Computed values

Formula & Space group & Case & Functional & Index of refraction at λ = 266 nm (if hν is below the direct bandgap) & Refractive-index anisotropy Δn at 266 nm (when below the direct energy gap) \\
\hline
O10Sc2Se3 & #14 & gap: own, wavelength: 266, thickness: 500 & r²SCAN with independent particles and r²SCANh's gap, at 266 nm & 2.04 & 0.226 \\